| crystal | symmetry | method | height above the crystal of the lowest other structure that a search finds [meV per atom] |
|---|---|---|---|
| Pb3TlRb2F9 | P3c1, #158 | a search for other structures (r2SCAN, from learned potentials' guesses) | -2 |
| Ag2PdCl6 | P-31m | the learned potential PET-MAD | -24 |